* silicon-I, C–S complex (C(Si)–S(Si)), most stable geometry for each charge state: r2SCAN (+/0) CTL above the VBM 0.19 eV, rate of change with pressure of E_T − E_V for the (+1/0) level -13 meV/GPa, pressure derivative of the (+1/0) level depth below the conduction-band minimum -5 meV/GPa
* beta-gallium oxide (space group C2/m), Fe–Zn complex (Fe(Ga)–Zn(Ga)), most stable geometry for each charge state: r2SCAN (remark: the supercell may bias an open shell's anisotropy; not checked against measurements) algebraically smallest eigenvalue of P_ij, the elastic dipole tensor, in the -1 charge state with E_F at the valence-band edge (positive if the crystal expands) 4.9 eV, elastic dipole tensor, middle principal component, q = -1, E_F at VBM, positive if the defect expands the lattice 5.4 eV, largest eigenvalue of the defect force-dipole tensor at charge -1, with the Fermi level at the valence band edge (positive when the defect expands the lattice) 5.7 eV
* gaseous GeCl3Br, name: bromotrichlorogermane: binary-encounter-Bethe (BEB) theory on G0W0 levels//ωB97X-D3(BJ) (remark: not checked against measurements) electron-impact TICS at 12 eV 0.0995 Å², electron-impact TICS at 15 eV 2.17 Å², electron-impact TICS at 20 eV 6.50 Å², electron-impact TICS at 30 eV 12.1 Å², electron-impact TICS at 50 eV 16.2 Å², electron-impact TICS at 70 eV 16.8 Å²
* α-cristobalite SiO2(101) with 4.9 Cl per nm² and adsorbed CH4, molecularly adsorbed at 0.61 per nm²: r2SCAN+rVV10 net Bader charge of the adsorbate 0.00 e, change in vacuum level on adsorption -0.03 eV
* wurtzite ZnS with Cd on 4.17% of the cation sites, stress-free, one quasi-random Zn46Cd2S48 cell: r2SCAN (remark: not checked against measurements) unit-cell edge length a 3.821 angstrom, c-axis lattice parameter 6.270 angstrom
* bare Mo(110), ordered monolayer of the carboxylic acid C12H25NO2 (R-COOH → RCOO* + ½ H2, R = 11-aminoundecyl), 4.09 molecules per nm², 2 per cell: BEEF-vdW on rev-vdW-DF2 geometries (remark: not checked against measurements; a carboxylate has bent over, and binds through its carbon too) energy change per molecule on reaction of the gas with the uncoated surface (negative if energy is released) -2.41 eV
* Ru(0001) with 1 ML of H in fcc sites, C atom (in a molecule with no bond to the surface; bonded to 2 H, C and S) of intact adsorbed HexSH, adsorbed at an areal density of 0.99/nm²: PBEsol ΔSCF on r2SCAN+rVV10 geometries (remark: its lab check passed, but had no case like this) binding energy of the C 1s photoemission line (zero at the Fermi level, calibrated using one measured line) 285.06 eV
* β-Si3N4 (0001) surface without adsorbates, C atom (bonded to 3 H and C; C-C 1.52 Å) of intact adsorbed GaEt3, adsorbed at an areal density of 0.67/nm²: r2SCAN on r2SCAN+rVV10 geometries (remark: the surface is metastable, as it has a lower form; partly dissociated, with a bond stretched by over 18%; at best metastable, as a reacted form is lower) C Bader charge (ground state) 0.02 e, Bader atomic charge q(C) in the core-hole final state, hole charge counted -1.07 e, Bader electron gain ΔN of the adsorbate in response to core ionization (overestimates the transferred charge) 0.20
* single S adatom on the adsorbate-free Ti-terminated TiN(111) face: RPBE (remark: the same calculation in r2SCAN+rVV10 missed its lab check on barriers; the program warned about an electronic state; the slab's magnetism may be an artefact) surface migration energy by the hopping mechanism, easiest direction 0.163 eV
* 4H-silicon carbide (space group P63mc), Mg-on-Si substitution neighboring a vanadium-on-Si substitution, 4H polytype, charge -2, spin 1/2, on the quasi-cubic site of Si and the quasi-cubic site of Si, about C1 symmetry, nucleus: Si with 4 C at 1.86 to 1.89 Å, 3.07 Å from the atom with the most spin, mean of 2 alike: DD-PBE0 on HSE06 geometries (remark: the isotropic part lacks core polarization) ²⁹Si isotropic hyperfine coupling constant -35.3 MHz, ²⁹Si dipolar hyperfine coupling T (A∥ = a_iso + 2T) -1.64 MHz
* added Mn atom in a-SiCN:H (H content 39 at.%), in the +3 charge state, mean over the most stable site of each cell: r2SCAN (remark: this method missed its lab check; the glass is a bond-switching model; charge or spin leaves the guest in some cells) first-neighbour distance of the Mn atom 1.87 angstrom
* interstitial K in amorphous Ta3N5, q = +1, cell-to-cell mean: PBEsol on r2SCAN geometries (remark: not checked against measurements; a learned potential made the glass; a lower path may be missing; the glass settles at the lowest site, which raises the barrier) migration barrier over 10 Å from the lowest-energy site 5.38 eV
* a-InZnO (In:Zn = 1:1), O atom (bonded to 1 In and 3 Zn at 1.93 to 2.29 Å), defect-free quenched configuration #5: r2SCAN with semicore states (remark: such values missed their lab check; a learned potential made the glass) oxygen-17 quadrupolar coupling C_Q -2.65 MHz
* HfS2/CuInP2S6 heterostructure (monolayer on polar monolayer), cells: √3×√3 on 1×1, rotation: 30°, strained to fit: polar layer, its dipole: away from HfS2, its contact side: without Cu: rev-vdW-DF2 (remark: not checked against measurements; this method probably binds layers somewhat too strongly) interlayer cohesive energy 17.32 meV Å⁻²
* tetragonal (P42/nmc) ZrO2 with N on 1.56% of the anion sites and H on 1.56% of the anion sites, stress-free, Zr32O62NH cell: LDA (remark: not checked against measurements) pseudocubic short-axis length 5.030 angstrom, pseudocubic lattice parameter b_pc, with a_pc ≤ b_pc ≤ c_pc 5.032 angstrom, longest pseudocubic lattice constant 5.107 angstrom
* one F atom on free-standing graphene with a six-atom hole (one ring) whose 6 rim atoms each carry one F: HSE06-D3(BJ) on r2SCAN+rVV10 geometries (remark: r2SCAN+rVV10 missed the one such barrier measured; the atom probably desorbs more easily than it passes; changing places with one of the sheet's atoms may be far easier; changing places with one of the sheet's atoms is probably far easier; partly strain, at r2SCAN+rVV10's lattice constant) ΔE‡ for passage through the sheet (from the landing site) 3.04 eV
* fluorinated m-HfO2(001) with 7.6 bridging F/nm², surface Hf atom (bonded to 5 O and 2 F, and to F of the adsorbate; 1.4 Å below the adsorbate-free surface's top heavy atom) beside intact adsorbed BF3, adsorbed at an areal density of 0.95/nm²: r2SCAN on r2SCAN+rVV10 geometries (remark: one of several forms of this termination; the surface is metastable, as it has a lower form) Hf Bader charge (ground state) 2.72 e, Bader atomic charge q(Hf) in the core-hole final state, hole charge counted 2.88 e
* Si-N cleavage reaction in the SiN_x wet etch by aqueous H3PO4 (model cluster Si(OH)3-NHSi(NH2)3), plus 3 explicit H2O, etchant conc. 1 M, proceeding associatively: r2SCAN-D4/SMD//B3LYP-D4 (remark: this method missed its lab check; ωB97M-V's Si-N barriers are far below those from measured etch rates) activation free energy at 25 °C (largest rise from the reactants or any earlier minimum) 59.0 kJ/mol, log10(k_Eyring/s⁻¹) per bond at 25 °C with 1 mol/L etchant 2.5
* HfZrO4 (space group Pc), Zn on Hf's site, polar orthorhombic phase, Hf and Zr in alternate (001) planes, charge -1, spin 1/2, about C1 symmetry: HSE06 (remark: this charge is never the stable one) net spin magnetization summed over all Hf sites -0.01 electrons, net spin magnetization summed over all O sites 1.03 electrons, net spin magnetization summed over all Zn sites 0.00 electrons, net spin magnetization summed over all Zr sites -0.02 electrons
* amorphous In-Ga oxide (In:Ga = 1:2), In atom (bonded to 6 O; 3.71 Å from the defect) at interstitial H (charge +1; as a hydroxyl; nearest metals Ga at 2.3 Å, In at 2.4 Å, In at 2.6 Å, Ga at 2.7 Å and In at 2.9 Å): r2SCAN (remark: not checked against measurements; a learned potential made the glass; without the cell's charged background, about 0.2 eV higher per unit of positive charge; with the core hole its sign may differ) initial-state indium 1s core-electron binding energy minus its mean value in the film without defects 0.07 eV, initial-state In 1s core-level shift (CLS) from the same atom's binding energy in the pristine structure 0.07 eV
* Ge4SeS3 (space group P-1), Mo interstitial defect, alloy with ordered site occupancies: r2SCAN+rVV10 (remark: this charge state isn't settled) nearest-neighbour Mo–S distance, charge state +3 2.41 angstrom
* diffusion of the pair of substitutional W and a vacancy on Si sites along the (110) twin boundary in MnP-type NiSi: RPBE (remark: not checked against measurements) E_seg relative to the same defect in bulk NiSi (negative = bound) -1.65 eV
* IGZO (space group P2/m), Hf–vacancy complex (Hf(In)–Vac(Ga)), ordered cation arrangement, at the In site with 6 O nearest neighbours, mean distance 2.19 Å, net magnetization 3 μB in charge state +3 and 2 μB in charge state +2: DD-r2SCAN (remark: the same atoms are lower as another defect; the spin is unsure; an unsure charge correction; such barriers missed their lab check, and real ones can be far lower) Marcus electron-capture barrier, q = +3 0.60 eV, Marcus activation energy for hole capture by the defect in charge state +2 0.00 eV
* bare (101)-oriented anatase TiO2 substrate, ordered monolayer of the carboxylic acid C12H22O2 (R-COOH → RCOO* + H*, R = undec-10-enyl, H* on a surface anion), 2-molecule cell, 3.45 molecules/nm²: rev-vdW-DF2 (remark: this kind of calculation missed its lab check) adlayer thickness from the outermost atom of the uncoated surface to that of the adsorbates, disregarding hydrogen 10.8 angstrom
* cleavage of the TeCl–NiPr2 bond in gas-phase TeCl(NiPr2): CCSD(T)//ωB97X-D3(BJ) (remark: not checked against measurements) bond dissociation energy at 0 K 2.05 eV
* Ir(C2H4)2Cp adsorbed on Ir(211): r2SCAN+rVV10//rev-vdW-DF2 (remark: the same calculation in rev-vdW-DF2 missed its lab check; an adsorbate's ring lies on the surface, and has nearly left its metal; some starts fell apart, so it may be short-lived) formation energy (against Ir(C2H4)2Cp(g)) -5.62 eV, ΔE_f (vs. Ir(s), CH4(g), H2(g)) 6.31 eV
* extra O atom at an interstitial site near the amorphous Al2O3/amorphous SiO2 interface, at a depth of 0.7 Å in amorphous SiO2 from interface 2, first shell of 1 Al + 1 Si for defect charge +1 and 1 Al + 1 Si for -2: HSE06 (remark: one site in one model; the defect moves or rebonds away from this site) total spin moment in charge state +1 1 μ_B, O–Si bond length, the shortest bond of the O atom, in charge state +1 1.585 angstrom, net atomic charge on the O atom from IAO population analysis, charge state +1 -0.91 e, max. Hirshfeld spin per atom (O, q = +1) 0.47 μ_B
* zinc-blende SiGe, B–vacancy complex (B(Si)–Vac(Si)), alloy with ordered site occupancy, spin-only moment 1 μ_B at charge state -2, 0 μ_B at charge state -3: HSE06 (remark: the spin is unsure; the same atoms are lower as another defect; the pair isn't bound at some charges; such values missed their lab check) reorganization energy in charge state -2, from the optimized geometry of charge state -3 0.17 eV, S (q = -2, from the q = -3 geometry) 15, effective phonon energy ħΩ in charge state -2, along the -2/-3 configuration coordinate 11 meV, reorganization energy in charge state -3, from the optimized geometry of charge state -2 0.16 eV, S (q = -3, from the q = -2 geometry) 15, effective phonon energy ħΩ in charge state -3, along the -2/-3 configuration coordinate 10 meV
* the transition state in the aqueous cleavage of the Ge-Ge bond of GeH3-GeH3 (a cluster model of germanium) by acid hydrolysis with H3O⁺, 3 further explicit waters, etchant at 1 mol/L, direct path with no adduct; at this point: Ge-O forms, Ge-Ge breaks and 2 H transfers: ωB97M-V/SMD//B3LYP-D4 Wiberg bond order between the central Ge and the leaving Ge 0.30, IAO partial charge of the central Ge 0.67 e, IAO charge on the leaving Ge 0.00 e, Wiberg bond index of the forming Ge–O bond 0.39
* amorphous multicomponent oxide with In, Ga and Zn cations in a mole ratio of 5:1:3, O atom (of a hydroxyl; neighbours In at 2.20 Å (which has 5 O), In at 2.21 Å (6 O), Zn at 2.38 Å (5 O); H at 0.965 Å; 0.97 Å from the defect) at interstitial H (charge -1; as a hydroxyl; nearest metals Zn at 2.6 Å, Zn at 2.6 Å, In at 2.6 Å, In at 2.6 Å and Ga at 2.7 Å): r2SCAN (remark: not checked against measurements; a learned potential made the glass; metals trap two of the electrons, and in HSE06 such forms are almost never as stable as charge +1; includes a lasting rearrangement of the glass; without the cell's charged background, about 0.2 eV higher per unit of positive charge; with the core hole its sign may differ) initial-state oxygen 1s core-electron binding energy minus its mean value in the film without defects 0.56 eV, initial-state O 1s core-level shift (CLS) from the same atom's binding energy in the pristine structure 0.67 eV
* wurtzite zinc oxide (space group P63mc), Al-on-Zn substitution, charge +1, C3v symmetry, atom: the defect's Al, with 4 O as neighbours: r2SCAN on-site force constant along the stiffest axis (all other atoms fixed) 25.3 eV/Å², middle eigenvalue of the on-site force-constant matrix with all other atoms held fixed 25.2 eV/Å², on-site force constant along the softest direction (all other atoms fixed) 23.9 eV/Å²
* a-Nb2O5, one N2 molecule, energetically preferred site in one glass model, centered 2.77 Å from the nearest atom of the unperturbed network, closest approach N–Nb at 2.60 Å: r2SCAN+rVV10 (remark: not checked against measurements; a learned potential made the glass) ΔE_sol (free gas → dissolved state, negative if exothermic) -0.42 eV, zero-point energy correction to the solution energy 0.05 eV